Calculated properties

Compound	Symmetry	Case	Functional	Remark	Result
AgCu2AsSe3S	Cm	-	MACE-MPA-0 (machine-learned potential)	-	shear modulus (Hill average) 15.03 GPa; Young's modulus (Hill average) 41.11 GPa; Poisson's ratio (Hill average) 0.368; longitudinal speed of sound in a polycrystal 3.679 km/s; transverse speed of sound in a polycrystal 1.681 km/s; elastic Debye temperature 199.5 K
orthorhombic AgNb4	Fmmm, orthorhombic	-	MACE-MPA-0 (machine-learned potential)	-	shear modulus (Hill average) 45.86 GPa; Young's modulus (Hill average) 126.1 GPa; Poisson's ratio (Hill average) 0.374; longitudinal speed of sound in a polycrystal 5.098 km/s; transverse speed of sound in a polycrystal 2.284 km/s; elastic Debye temperature 292.1 K
monoclinic AlGaY4N6	C2/m, monoclinic	-	PET-OMat-S (machine-learned potential)	-	shear modulus (Hill average) 55.31 GPa; Young's modulus (Hill average) 148.6 GPa; Poisson's ratio (Hill average) 0.344; longitudinal speed of sound in a polycrystal 6.396 km/s; transverse speed of sound in a polycrystal 3.122 km/s; elastic Debye temperature 443.1 K
cubic NpCs2Br6	Fm-3m, cubic	-	r2SCAN	not the ground state; doubtful	shear modulus (Hill average) 5.69 GPa; Young's modulus (Hill average) 14.58 GPa; elastic constant C11 16.60 GPa; elastic constant C12 8.37 GPa; elastic constant C44 7.07 GPa; Poisson's ratio (Hill average) 0.281
tetragonal Ru5Al4	I4/mmm, tetragonal	-	PET-OMat-S (machine-learned potential)	-	shear modulus (Hill average) 60.32 GPa; Young's modulus (Hill average) 159.6 GPa; elastic constant C11 323.3 GPa; elastic constant C12 64.24 GPa; elastic constant C13 94.01 GPa; elastic constant C33 214.3 GPa
tetragonal AlIn4AgSe8	P-42m, tetragonal	-	PBEsol	-	shear modulus (Hill average) 15.33 GPa; Young's modulus (Hill average) 39.29 GPa; elastic constant C11 46.65 GPa; elastic constant C12 27.31 GPa; elastic constant C13 22.21 GPa
tetragonal Al2NiRu2	I4mm, tetragonal	-	PET-OMat-S (machine-learned potential)	-	shear modulus (Hill average) 85.47 GPa; Young's modulus (Hill average) 223.3 GPa; elastic constant C11 255.4 GPa; elastic constant C12 154.6 GPa; elastic constant C13 162.4 GPa; elastic constant C33 262.1 GPa
AgCd2GaTe4	I-42m	-	MACE-MPA-0 (machine-learned potential)	-	shear modulus (Hill average) 12.84 GPa; Young's modulus (Hill average) 34.24 GPa; elastic constant C11 45.39 GPa; elastic constant C12 28.72 GPa; elastic constant C13 29.61 GPa; elastic constant C33 42.10 GPa
Cd5S2SeTe2	Cm	-	Stillinger-Weber (force field)	-	shear modulus (Hill average) 27.49 GPa; Young's modulus (Hill average) 69.80 GPa; Poisson's ratio (Hill average) 0.270; longitudinal speed of sound in a polycrystal 3.967 km/s; transverse speed of sound in a polycrystal 2.228 km/s; elastic Debye temperature 240.8 K
tetragonal AlSnFe	I4mm, tetragonal	-	PET-OMat-S (machine-learned potential)	-	shear modulus (Hill average) 42.37 GPa; Young's modulus (Hill average) 111.4 GPa; elastic constant C11 146.5 GPa; elastic constant C12 95.07 GPa; elastic constant C13 81.31 GPa; elastic constant C33 109.6 GPa
tetragonal RuV5Ge2	P-4m2, tetragonal	-	MACE-MPA-0 (machine-learned potential)	-	shear modulus (Hill average) 84.08 GPa; Young's modulus (Hill average) 218.2 GPa; elastic constant C11 307.0 GPa; elastic constant C12 127.5 GPa; elastic constant C13 109.2 GPa; elastic constant C33 314.2 GPa
monoclinic Ti2HfPb3O9	Pm, monoclinic	-	MACE-MPA-0 (machine-learned potential)	-	shear modulus (Hill average) 28.64 GPa; Young's modulus (Hill average) 73.98 GPa; Poisson's ratio (Hill average) 0.291; longitudinal speed of sound in a polycrystal 3.486 km/s; transverse speed of sound in a polycrystal 1.891 km/s; elastic Debye temperature 258.4 K
tetragonal Pd5CrAs	P4/mmm, tetragonal	-	PET-OMat-S (machine-learned potential)	not the ground state	shear modulus (Hill average) 51.43 GPa; Young's modulus (Hill average) 138.1 GPa; elastic constant C11 189.8 GPa; elastic constant C12 130.4 GPa; elastic constant C13 120.9 GPa; elastic constant C33 193.1 GPa
trigonal AlIn3Sc2N6	P3m1, trigonal	-	SevenNet-l3i5 (machine-learned potential)	-	shear modulus (Hill average) 90.20 GPa; Young's modulus (Hill average) 233.7 GPa; elastic constant C11 319.5 GPa; elastic constant C12 138.3 GPa; elastic constant C13 113.8 GPa; elastic constant C33 343.7 GPa
tetragonal ZrInN2	P4/mmm, tetragonal	-	PET-OMat-S (machine-learned potential)	-	shear modulus (Hill average) 65.06 GPa; Young's modulus (Hill average) 174.2 GPa; elastic constant C11 298.7 GPa; elastic constant C12 134.9 GPa; elastic constant C13 121.9 GPa; elastic constant C33 267.0 GPa
tetragonal CoFe2Mn	I4/mmm, tetragonal	-	SevenNet-l3i5 (machine-learned potential)	-	shear modulus (Hill average) 46.41 GPa; Young's modulus (Hill average) 128.9 GPa; elastic constant C11 209.6 GPa; elastic constant C12 208.8 GPa; elastic constant C13 172.4 GPa; elastic constant C33 219.2 GPa
tetragonal In3Ir4Fe	P4/mmm, tetragonal	-	MACE-MPA-0 (machine-learned potential)	-	shear modulus (Hill average) 50.74 GPa; Young's modulus (Hill average) 139.9 GPa; elastic constant C11 266.6 GPa; elastic constant C12 120.8 GPa; elastic constant C13 187.2 GPa; elastic constant C33 211.1 GPa
tetragonal Co4NbGe3	I4/mmm, tetragonal	-	PET-OMat-S (machine-learned potential)	-	shear modulus (Hill average) 39.25 GPa; Young's modulus (Hill average) 109.6 GPa; elastic constant C11 231.2 GPa; elastic constant C12 135.0 GPa; elastic constant C13 153.9 GPa; elastic constant C33 243.2 GPa
trigonal zinc hexafluorotitanate	P-31c, trigonal	-	PBEsol	-	shear modulus (Hill average) 30.08 GPa; Young's modulus (Hill average) 67.40 GPa; elastic constant C11 53.75 GPa; elastic constant C12 5.41 GPa; elastic constant C13 17.14 GPa
rhombohedral Nb5C4N	R-3m, rhombohedral	-	MACE-MPA-0 (machine-learned potential)	-	shear modulus (Hill average) 137.3 GPa; Young's modulus (Hill average) 360.8 GPa; elastic constant C11 522.6 GPa; elastic constant C12 218.6 GPa; elastic constant C13 247.2 GPa; elastic constant C33 447.4 GPa
tetragonal BiCuCs2Cl6	I4/mmm, tetragonal	keeping the Cs2CuAuCl6 lattice	PBEsol	-	shear modulus (Hill average) 14.54 GPa; Young's modulus (Hill average) 38.80 GPa; elastic constant C11 77.87 GPa; elastic constant C12 45.49 GPa; elastic constant C13 24.64 GPa
Ca3GeSe4	P4/mmm	on the lattice of Ca3SnSe4	r2SCAN	-	shear modulus (Hill average) 32.19 GPa; Young's modulus (Hill average) 77.59 GPa; elastic constant C11 87.76 GPa; elastic constant C12 28.64 GPa; elastic constant C13 16.19 GPa
rhombohedral CoRuGe2Si2	R-3m, rhombohedral	-	SevenNet-l3i5 (machine-learned potential)	-	shear modulus (Hill average) 22.52 GPa; Young's modulus (Hill average) 64.18 GPa; elastic constant C11 157.0 GPa; elastic constant C12 121.6 GPa; elastic constant C13 132.5 GPa; elastic constant C33 220.1 GPa
monoclinic Al2InP2Sb	Cm, monoclinic	-	PET-OMAD-S (machine-learned potential)	-	shear modulus (Hill average) 31.95 GPa; Young's modulus (Hill average) 82.34 GPa; Poisson's ratio (Hill average) 0.288; Vickers hardness (empirical estimate) 4.825 GPa; longitudinal speed of sound in a polycrystal 5.200 km/s; transverse speed of sound in a polycrystal 2.835 km/s